Calculated properties

MgSiSb2 (P4/mmm, tetragonal) by rSCAN => calculated bandgap energy 0.00 eV
Cd4SeTe3 (P4/mmm) by PET-OMat-S (machine-learned potential) => GH 22.30 GPa, Young's modulus (Voigt–Reuss–Hill average) 57.58 GPa, elastic modulus C11 74.88 GPa, elastic modulus C12 36.99 GPa, elastic modulus C13 26.41 GPa, elastic modulus C33 83.71 GPa
ordered AlAs0.75Sb0.25 (Cm, monoclinic) by PET-OMAD-S (machine-learned potential) => lowest optical-branch frequency at the BZ center (negative for an imaginary mode) 58.72 cm⁻¹
SnGe3O8 (C2/m), -0.5% uniaxial strain along [001] by rigid-ion Morse (force field) => ΔE vs. the undeformed cell 0.243 meV per atom, applied uniaxial stress (σ > 0 for tension) -1.516 GPa
CdHg3STe3 (Pmm2, orthorhombic), ε_[100] = +2.25%, uniaxial by LDA => ΔE vs. the undeformed cell 2.021 meV per atom, applied uniaxial stress (σ > 0 for tension) 0.867 GPa
MnCo4 (R-3m) by GGA-PBEsol (remark: doubtful) => enthalpy of formation 0.04 eV per atom
Ag3Cu3Sn2 (Pmm2, orthorhombic), at a pressure of 2.5 GPa by GGA-PBEsol => mean atomic volume 15.8 Å³ per atom
Cu4ScGa3O8 (P-3m1, trigonal) by GGA-PBE => calculated bandgap energy 0.80 eV